Simulation summary

Q: What does r2SCAN+rVV10 give for Cs4CuNi3As4 (P1, #1) (remark: doubtful: it includes the strain energy of another functional's geometry)?
A: The energy of mixing from CsCuAs and CsNiAs in the C2/m structure is 1.373 meV/atom.